First-principles data

Within r2SCAN meta-GGA, Ag2 S2 Si1 Te2 Zn1 (space group No. 42) is found to have a min. optical phonon freq. at Γ (imag. as negative) of 31.87 cm^-1. Within r2SCAN meta-GGA, F4 In1 K1 Rb2 (space group No. 6) is found to have a min. optical phonon freq. at Γ (imag. as negative) of -145.6 cm^-1, a direction-averaged optical dielectric constant of 2.546 and an isotropically averaged refractive index n(λ → ∞) of 1.595. Within PET-MAD-S 1.6 (machine-learned potential), Al2 S2 Te1 (space group No. 109) is found to have a min. optical phonon freq. at Γ (imag. as negative) of 62.62 cm^-1, a κ_l,avg (300 K) of 5.978 W/m-K, an in-plane (⊥ c) lattice thermal conductivity at room temperature of 5.763 W/m-K, a c-axis lattice thermal conductivity at room temperature of 6.408 W/m-K and an average κ_L at room temperature (isotopically pure) of 6.115 W/m-K. Al3 P2 Sb1 (space group No. 115) was studied in GGA-PBEsol, where its min. optical phonon freq. at Γ (imag. as negative) equals 47.94 cm^-1. Within PET-OMAD-S (machine-learned potential), H2 Hf1 Te1 (space group No. 160) is found to have a min. optical phonon freq. at Γ (imag. as negative) of 148.1 cm^-1. Within vdW-DF2, Ni1 V1 (space group No. 65) is found to have a min. optical phonon freq. at Γ (imag. as negative) of -58.78 cm^-1. N4 Ru3 W1 (space group No. 25) was studied in MACE-MPA-0 (machine-learned potential), where its min. optical phonon freq. at Γ (imag. as negative) equals 15.53 cm^-1. Within PET-OMat-S (machine-learned potential), Mo3CuAl2 (space group P2/m) is found to have a min. optical phonon freq. at Γ (imag. as negative) of 38.27 cm^-1. fergusonite LaNbO4 (space group C2/c) was studied in GGA-PBEsol, where its min. optical phonon freq. at Γ (imag. as negative) equals 112.2 cm^-1, its κ_l,avg (300 K) equals 3.581 W/m-K and its average κ_L at room temperature (isotopically pure) equals 3.583 W/m-K. ordered In0.2Al0.8P (space group No. 160) (at 1.5 GPa) was studied in HSE06 hybrid DFT, where its min. optical phonon freq. at Γ (imag. as negative) equals 54.78 cm^-1. Mg1 N4 Sc2 Sn1 (space group No. 121) was studied in HSE06 hybrid DFT, where its min. optical phonon freq. at Γ (imag. as negative) equals 198.6 cm^-1. Within PET-MAD-S 1.6 (machine-learned potential), Cl6 Na1 Rb1 Te1 (space group No. 149) is found to have a min. optical phonon freq. at Γ (imag. as negative) of 26.21 cm^-1. galena (PbS) (+1% uniaxial strain along [110]) was studied in optB88-vdW, where its min. optical phonon freq. at Γ (imag. as negative) equals 19.28 cm^-1. AgHfNbO5 (space group C2/c) was studied in GGA-PBEsol, where its min. optical phonon freq. at Γ (imag. as negative) equals -45.48 cm^-1, its direction-averaged optical dielectric constant equals 4.406 and its isotropically averaged refractive index n(λ → ∞) equals 2.099. Ag1 Cl6 Cs2 Ga1 (space group No. 225) was studied in r2SCAN meta-GGA, where its min. optical phonon freq. at Γ (imag. as negative) equals 54.82 cm^-1, its κ_l,avg (300 K) equals 0.684 W/m-K and its average κ_L at room temperature (isotopically pure) equals 0.686 W/m-K. IrIn2 (space group C2/m) (+4.5% biaxial strain in the (001) plane) was studied in r2SCAN meta-GGA, where its min. optical phonon freq. at Γ (imag. as negative) equals 84.71 cm^-1.